First-principles data

With PET-OMat-S (machine-learned potential), we obtain for monoclinic Ag₄CuInSn₂ (Pm) (-1% biaxial strain in the (010) plane) an E_strain of 0.746 meV/atom and an average in-plane stress (tensile positive) of -0.583 GPa.